1. Cs4Sb3P3 [Cm]: GGA-PBEsol theoretical energy band gap 0.47 eV
2. WTe2, sheet: HSE theoretical energy band gap 1.62 eV
3. CuPt-ordered GaAlAs2 [R3m], (11-20) surface, 12.1 Å film: HSE06@PBE theoretical energy band gap 1.55 eV
4. tetragonal LiGaO$_2$ (lithium gallium oxide) [P4$_1$2$_1$2, tetragonal], (001) facet, 4.8 Å thick layer: HSE06@PBE theoretical energy band gap 4.24 eV; vs lab value: bulk LiGaO2 (orthorhombic, Pna21): band gap = 5.6 eV